Calculated properties

According to DFT (r2SCAN), Zr₆AlTe (No. 63) has a net moment of 0.0 μB/atom. According to DFT (r2SCAN), CaCu₉In₂ (No. 127) has a net moment of 0.0 μB/atom. According to DFT (r2SCAN), Ba₅Ta₄O₁₄ (No. 12) has a net moment of 0.0 μB/atom. At the HSEsol level, Ag₃ScSb₂S₆ (No. 148) shows a net moment of 0.0 μB/atom.